Simulation summary

compound	system	functional	remark	stable charge from the valence band maximum to the conduction band minimum of Si0.5Ge0.5 [e]
interstitial hydrogen near the interface of a HfO2/SiO2 stack on Si0.5Ge0.5(001) strained to the Si lattice	1.3 Å inside the amorphous SiO2 layer from interface 1, the top (001) Si0.5Ge0.5 face, coordinated by 1 Si when q = +1 and by 1 Si when q = -1	r2SCAN meta-GGA	one site in one model; shallow levels aren't counted	-1